{"compound": "ordered Nb₀.₅Ta₀.₅CrN", "space_group": "P4mm", "method": "PET-OMat-S (machine-learned potential)", "cell volume per atom [Å³/atom]": 11.3}